First-principles data

[r2SCAN+rVV10] Ge3OF4 (space group P213): density = 4.24 g/cc, E_compound − E_competing phases = 104 meV atom⁻¹, crystal binding energy relative to isolated atoms = 4.24 eV per atom
[r2SCAN+U] FeAl(BO3)2 (space group R-3), temperature: 300: r2SCAN+U BTE 4ph share of heat-carrying phonon scattering at T = 300 K = 3.3 %, phonon mean free path at 50% cumulative lattice thermal conductivity at 300 K (BTE, r2SCAN+U) = 45.9 nm
[r2SCAN] Sc3HfN4 (space group Pm-3m), wavelength: 633, thickness: 10: color coordinate a* = -1, yellowness (b*) = -31, C* = 31, flat-surface solar absorptance = 47 %, daylight transmittance at a film thickness of 10 nm = 94 %, hyperbolic window width ΔE = 0.00 eV
[r2SCAN] TaWGe (space group P-62m): magnetic moment per atom = 0.00 μB per atom
[r2SCAN+rVV10] Cs2NaSn3Sb3 (space group P3m1): shear modulus G = 15 GPa, Young's modulus of elasticity = 38 GPa
[r2SCAN+rVV10] SbI4 (210) surface (space group P-43m): specific surface energy = 0.13 J/m2
[r2SCAN, for the best-conducting or the mean polarisation] Hf4CN3 (space group P63mc) (remark: above a zero of ε1 at 0.52 eV that is too damped to count): energy of the first plasmon for the polarisation of highest conductivity or averaged over polarisations = 19.02 eV
[r2SCAN] YHfZrPt2AuSb4 (space group I212121): shear modulus G = 46 GPa, Young's modulus of elasticity = 123 GPa